Calculated properties

PBE+D3(BJ) gives GeSiAs2O(010) surface [Cc] (d_slab = 12.7 Å) an E_vac − E_CBM of 4.29 eV.

HSE06@PBE predicts that a two-dimensional crystal of WMoSe4 (tungsten molybdenum selenide) [Pmma] (2 ML) has an E_vac − E_CBM of 3.58 eV.

PBEsol+D3 predicts that a two-dimensional crystal of In2SeS [P-3m1] (2 ML) has an E_vac − E_CBM of 4.50 eV.

PBEsol gives the (0001) surface of alpha-quartz SiO2 [P3121] (9.2 Å film) an E_vac − E_CBM of 4.78 eV. Experimentally, SiO2 (amorphous) has an electron affinity of 0.9 eV (300 K, approximate).

LDA gives the (11-20) surface of wurtzite MgTe [P63mc] (6.8 Å film) an E_vac − E_CBM of 3.49 eV.

PBE predicts that the (11-20) surface of In3PAs2 [P3m1] (6.4 Å film) has an E_vac − E_CBM of 4.44 eV.

PBE+D3 predicts that a two-dimensional crystal of CdI2-type MgI2 [P-3m1] (4 ML) has an E_vac − E_CBM of 2.76 eV.

HSE06 predicts that the (110) surface of C [Fd-3m] (6.3 Å film, hydrogen-capped) has an E_vac − E_CBM of 0.95 eV.